monoclinic HfO2 in P21/c, Mg on Hf's site next to W on Hf's site, charge +1, spin 1/2, about C1 symmetry, nucleus: O with 3 Hf at 2.04 to 2.18 Å, 2.75 Å from the atom with the most spin
functional: r2SCAN on HSE06 geometries
remark: this charge is never the stable one
e²qQ/h for ¹⁷O: 1.16 MHz
Voronoi atomic spin population ρ: 0.053 electrons

interstitially dissolved oxygen just under the stepped (10-15) face of ruthenium, oxygen overlayer of 14.8 atoms/nm² (15 per cell), most loosely bound atom at its most stable interstitial site within a depth of 2.15 Å, others left adsorbed
functional: rev-vdW-DF2
remark: this method missed its lab check on pure metals
ΔE relative to on-surface O: 1.65 eV

HfO2 (polar orthorhombic, No. 29) doped with Y and Ta on 6.25% and 6.25% of the cation sites respectively, (001) film, biaxial strain ε = -2%, one quasi-random cation arrangement in a Hf28Y2Ta2O64 cell
functional: r2SCAN+rVV10
mean Bader charge on Hf atoms: 2.73 e

amorphous SiO2 surface at a coverage of 4.1 F atoms per nm², O atom (bonded to C and Hf, and to Si of the surface) of intact adsorbed Hf(MeCp)2Me(OMe), adsorption density 0.69 nm⁻²
functional: r2SCAN on r2SCAN+rVV10 geometries
remark: one small patch, and a learned potential made the glass; the surface is metastable, as it has a lower form; partly dissociated, with a bond stretched by over 18%
Bader charge on O in the ground state: -1.36 e
Bader charge on core-ionised O, counting the hole's positive charge: -0.79 e
screening electrons gained by the adsorbate with the core hole (Bader count, which overstates charge transfer): 0.14

2H-MoSe2:C (P63/mmc, [C] = 6.7×10²⁰ cm⁻³, 2.08% of Se sites), bulk layered compound, periodic impurities in the neutral charge state, lattice vectors from r2SCAN+rVV10 before doping, SOC off
functional: LAK on r2SCAN+rVV10 geometries
remark: not checked against measurements
change in energy on doping of the lowest level arising from the conduction band edge splitting: -0.425 eV
fraction of conduction-band-edge spectral weight in the lowest of the split levels: 10 %
ΔE of the second-lowest split CBM level (doped minus undoped): 0.048 eV
spectral weight of the second-lowest sublevel of the split CBM: 80 %

formation of WOF3 and SiH3F from WOF4 and SiH3 via gas-phase abstraction
functional: ωB97M-V//ωB97X-D3(BJ)
Eckart tunneling correction factor for the highest transition state at 100 °C: 1
Eckart tunneling correction factor for the highest transition state at 200 °C: 1
Eckart tunneling correction factor for the highest transition state at 300 °C: 1
Eckart tunneling correction factor for the highest transition state at 400 °C: 1

4H-silicon carbide, ruthenium atom occupying a silicon lattice site (Ru_Si), at the h site of Si, total magnetic moment 0 μ_B for q = 0 and 1 μ_B for q = -1
functional: HSE06
remark: such energies were too low in their lab check
vertical photoluminescence energy for electron capture at charge 0: 0.15 eV
vertical absorption energy for exciting an electron from the defect at charge -1 to the conduction band: 0.72 eV
vertical photoluminescence energy for hole capture at charge -1: 2.42 eV
vertical photoionization energy for hole emission from charge state 0: 2.99 eV

SiMe2(NMe2)2 adsorbed on fluorinated anatase TiO2(101), with 5.2 terminal F and 5.2 bridging F per nm², molecularly adsorbed at 0.86 per nm²
functional: r2SCAN+rVV10
remark: the gap nearly closes, so it's sensitive to the cell and method
substrate deformation energy E_def,sub: 0.32 eV
distortion energy of the adsorbate, E_dist,ads: 0.17 eV
adsorbate-surface interaction energy E_int at the adsorbed geometry: -1.53 eV
dispersion component of the adsorption energy from the nonlocal correlation functional: -0.45 eV